Simulation summary

r2SCAN+rVV10 run on TiWS2Te2 [P-6m2], +2% uniaxial strain along [11-20], other dimensions held finished: mean nearest-neighbor separation = 2.595 Å, distance from tellurium to the closest atom in its first coordination shell = 2.709 Å, longest center-to-vertex distance in the Te coordination polyhedron = 2.720 Å
r2SCAN run on BaSb2O6 [P4/mmm], +2% biaxial strain in the (001) plane, other dimensions held finished: mean nearest-neighbor separation = 2.080 Å, distance from antimony to the closest atom in its first coordination shell = 1.902 Å, longest center-to-vertex distance in the Sb coordination polyhedron = 2.136 Å